Calculated properties

formula & symmetry & system & theory & remark & result \\
\hline
ordered Mg₀.₅Zn₀.₅O & Pmc2₁ & Pd at an interstitial site, atomically ordered alloy, each species in equilibrium with its pure elemental phase & r2SCAN with HSE06 band edges & a lower state may be missing; not checked against measurements & defect formation energy with E_F halfway between the VBM and CBM 3.98 eV; lowest-formation-energy charge state at midgap 1 e \\
first-order saddle point in the aqueous H₃O⁺ acid hydrolysis of the Mo-O bond of the MoO₂(OH)-OMoO₂OH cluster modelling MoO₃ & - & 4 further explicit waters, etchant at 1 mol/L, hydrolysis; at this point: Mo-O breaks & ωB97M-V/SMD//B3LYP-D4 & - & Wiberg bond index of the Mo–O bond to the leaving group 0.04; charge of the central Mo in Knizia's intrinsic atomic orbital scheme 1.92 e; leaving O atom charge (IAO) -0.58 e \\
4H-carborundum & P6₃mc & complex formed by O at an interstitial site and Si-site Mg, 4H polytype, charge -1, spin 1/2, on the quasi-cubic site of Si, about Cs symmetry, nucleus: C with 3 Si at 1.82 to 1.84 Å and 1 Mg at 2.07 Å, 3.17 Å from the atom with the most spin & PBEsol on HSE06 geometries & - & ¹³C isotropic hyperfine parameter a_iso 28.0 MHz; axial component b of the carbon-13 hyperfine tensor (A∥ = a + 2b) 7.45 MHz; site spin magnetisation (Voronoi-cell integration) 0.077 electrons \\
Pca2₁ ZrO₂ with Y on 6.25% and W on 3.12% of the cation sites & - & zero external stress, random alloy modelled by one Zr₂₉Y₂WO₆₄ SQS & r2SCAN+rVV10 & - & mean static k value at fixed strain 25.8; ε_11^S (static, a = long axis) 21.8; static dielectric constant along b at fixed strain 27.9; static dielectric tensor component ε_33 at fixed strain, with 3 along the polar axis c 27.6 \\
the second intermediate in the aqueous cleavage of the B-O bond of B(OH)2-OSi(OH)3 (a cluster model of borosilicate glass) by HF & - & 1 further explicit water, etchant at 1 mol/L, associative path; at this point: adduct & ωB97M-V/SMD//B3LYP-D4 & - & Wiberg bond index of the B–O bond to the leaving group 0.81; charge of the central B in Knizia's intrinsic atomic orbital scheme 0.98 e; leaving O atom charge (IAO) -0.92 e; new-bond B–F Wiberg index 0.73 \\
hydroxylated monoclinic ZrO2(-111), with 2.3 terminal OH, 2.3 bridging OH and 2.3 H2O per nm² & - & reaction O-H* + Ti(NMe2)4 → O-Ti(NMe2)3* + HNMe2 (first ligand exchange), 1.33 nm² cell & RPBE//r2SCAN+rVV10 & r2SCAN+rVV10 missed its lab check on barriers; a barrierless path may exist; a lower path may exist & transition-state energy relative to the adsorbed state -0.09 eV; transition-state energy relative to the separated reactants 0.58 eV; reverse barrier from the adsorbed products -0.27 eV; energetic span δE, max(E_j − E_i) with state j after state i, desorption included 0.85 eV \\
wurtzite-type Zn₀.₆₇Mg₀.₃₃O containing La at 4.17% of cation sites and charge-balancing cation vacancies at 2.08% of cation sites & - & zero external stress, random alloy modelled by one Zn₂₉Mg₁₆La₂O₄₈ SQS & r2SCAN+rVV10 & not checked against measurements & thickness-extensional coupling factor squared, k_t² 15.5 % \\
amorphous multicomponent oxide with In, Ga and Zn cations in a mole ratio of 5:1:6 & - & In atom (bonded to 6 O; to 5 O without the defect; 2.97 Å from the defect) at an O vacancy (charge +2; the missing O was bonded to 3 In; nearest metals In at 2.1 Å, In at 2.3 Å, In at 2.4 Å, In at 3.0 Å and In at 3.2 Å) & LAK on r2SCAN geometries & such values missed their lab check, which had only other elements; a learned potential made the glass & ¹¹⁵In C_Q -326 MHz \\